trigonal Mn2AlSi2 (P-3m1) / r2SCAN+SOC (remark: not the ground state) / N(E) within ~0.2 eV of EF: 0.367 states/eV per atom / largest local magnetic moment (spin contribution): 2.377 μB / maximum absolute local orbital moment: 0.021 μB
tetragonal CaTi2Ir2 (I4/mmm), pressurized to 2.5 GPa / DFT-PBEsol / N(E) within ~0.2 eV of EF: 0.803 states/eV per atom